1-µm-thick GaAs layer doped at 1 × 10¹⁵ cm⁻³ by VASP (PBE) → VBR 24.0 V, tunneling current density at breakdown (log10) 2.75 A/cm², electron impact ionization threshold 2.63 eV, drift velocity of electrons at breakdown 0.551 10⁷ cm/s, field required for a hole-initiated impact ionization coefficient of 10⁴/cm 0.215 MV/cm
10 µm of 2H-GaN, doped to 7e15 cm⁻³ by VASP (mBJ) → VBR 1970 V, critical field Ec 2.65 MV/cm, drift velocity of electrons at breakdown 0.911 10⁷ cm/s
1-µm-thick GaP layer doped at 1 × 10¹⁵ cm⁻³ by VASP (mBJ) → VBR 54.2 V, electron impact ionization threshold 3.45 eV, drift velocity of electrons at breakdown 0.666 10⁷ cm/s, field required for a hole-initiated impact ionization coefficient of 10⁴/cm 0.505 MV/cm
20 µm of 3C-BP, doped to 2e15 cm⁻³ by PBE bands corrected to HSE06 with PBE electron-phonon scattering, in energy-diffusion and device equations → VBR 701 V, critical field Ec 0.734 MV/cm